- clean TiN(100) surface, reaction [C2H6N]* + Ru(EtCp)(NC4H4) → EtCp* + [C2H6N]Ru(NC4H4) (Ru(EtCp)(NC4H4) = (ethylcyclopentadienyl)(pyrrolyl)ruthenium) at a full inhibitor layer of bis(dimethylamino)dimethylsilane (bound by SiMe2(NMe2)2 → SiC4H12N* + C2H6N*; 1.1 per nm²), in-plane cell area 1.78 nm²: r2SCAN+rVV10 (remark: not checked against measurements; from a constrained structure, not a true saddle) transition-state energy relative to the separated reactants 3.10 eV